First-principles data

initially clean bixbyite Y₂O₃(111) after adsorption of 9.3 HBr/nm², periodic surface cell, 1.94 nm² in area; r²SCAN+rVV10 (remark: a rebuilt layer, which a real surface needn't reach); mean Bader charge of added H bonded to 1 O: 0.59 e; mean H-O bond distance for added H coordinated to 1 O: 0.987 Å
initially bare monoclinic WO3(001), after replacing 3.7 O per nm² by 2 Cl each, 1.08 nm² cell; r²SCAN+rVV10; mean Bader charge of added Cl bonded to 1 W: -0.46 e; mean Cl-W bond distance for added Cl coordinated to 1 W: 2.306 Å
fluorinated anatase TiO2(101), with 5.2 terminal F and 5.2 bridging F per nm², after adsorbing 1.7 HF per nm², periodic surface cell, 1.16 nm² in area; r²SCAN+rVV10 (remark: a rebuilt layer, which a real surface needn't reach); mean Bader charge of added F bonded to 1 Ti: -0.56 e; mean F-Ti bond distance for added F coordinated to 1 Ti: 1.741 Å
Ge(100)-(2×1), with one H on each dimer atom, after adsorbing 2.3 HCl per nm², 1.28 nm² cell; r²SCAN+rVV10 (remark: a rebuilt layer, which a real surface needn't reach); mean Bader charge of added Cl bonded to 1 Ge: -0.56 e; mean Cl-Ge bond distance for added Cl coordinated to 1 Ge: 2.186 Å
Si₀.₅Ge₀.₅(100) p(2×2) buckled-dimer surface with 4.9 H atoms nm⁻² adsorbed on the initially clean surface, periodic surface cell, 1.23 nm² in area; r²SCAN+rVV10 (remark: one random arrangement of the alloy); mean Bader charge of added H bonded to 1 Si: -0.67 e; mean H-Si bond distance for added H coordinated to 1 Si: 1.493 Å